compound	symmetry	theory	remark	result
orthorhombic TbAuAl	Pnma, no. 62	r²SCAN	-	elastic modulus c11 167 GPa; elastic modulus c12 60.1 GPa; elastic modulus c13 67.8 GPa; elastic modulus c22 173 GPa; elastic modulus c23 84.3 GPa; elastic modulus c33 154 GPa
triclinic CeHf3O8	P1, no. 1	r²SCAN	-	elastic modulus c24 9.6 GPa; elastic modulus c25 7.0 GPa; elastic modulus c26 11.3 GPa; elastic modulus c34 -5.5 GPa; elastic modulus c35 5.1 GPa; elastic modulus c36 -10.4 GPa
monoclinic Sr2CrO5	C2/m, no. 12	r²SCAN	elastically unstable	elastic modulus c11 81.6 GPa; elastic modulus c12 45.1 GPa; elastic modulus c13 15.8 GPa; elastic modulus c22 82.1 GPa; elastic modulus c23 10.7 GPa; elastic modulus c33 53.8 GPa
PbTe2	Pnnm	r²SCAN+rVV10	elastically unstable	elastic modulus c11 40.1 GPa; elastic modulus c12 35.0 GPa; elastic modulus c13 21.2 GPa; elastic modulus c22 71.4 GPa; elastic modulus c23 25.1 GPa; elastic modulus c33 33.8 GPa
triclinic Ca(BC4N4)2·3H2O	P-1, no. 2	r²SCAN+rVV10	-	elastic modulus c11 12.5 GPa; elastic modulus c12 4.8 GPa; elastic modulus c13 3.1 GPa; elastic modulus c22 18.1 GPa; elastic modulus c23 6.8 GPa; elastic modulus c33 24.4 GPa
orthorhombic Mg3Pd2Ga9	Immm, no. 71	r²SCAN	-	elastic modulus c44 25.6 GPa; elastic modulus c55 27.2 GPa; elastic modulus c66 36.6 GPa
RbLuZnS3	Cmcm	r²SCAN+rVV10	-	elastic modulus c44 9.2 GPa; elastic modulus c55 34.4 GPa; elastic modulus c66 21.3 GPa
monoclinic BaVO2(PO4)	P2_1/c, no. 14	r²SCAN	-	elastic modulus c46 6.4 GPa